First-principles data

compound  space group  theory  modulus of rigidity (G) [GPa]  Young's modulus [GPa]
Co₈Fe₄Mn₃Ge  Pm3̄m, #221  r²SCAN  121  304
MoRe3Si4  R3  r²SCAN  122  315
SnIn₂ZnP₄  P4̄2m, #111  r²SCAN+rVV10  38  97
AlNiSi  P4/nmm, #129  r²SCAN  60  159
SnPtSe  R3, #146  r²SCAN+rVV10  63  162
BeLiSb  P6₃mc, #186  r²SCAN+rVV10  52  120
CdNa₄P₂  Cc, #9  r²SCAN+rVV10  24  60
zirconium germanate (ZrGeO₄)  Cmmm, #65  r²SCAN  115  296
V₂Ba₂O₅  P4/mmm, #123  r²SCAN  64  165
CoMn₃TaSc  P2₁3, #198  r²SCAN  83  204
CaMn(CO3)2  P-3  r²SCAN+U  26  64
Cu₉Mn₃La₂P₇  P6̄, #174  r²SCAN  59  150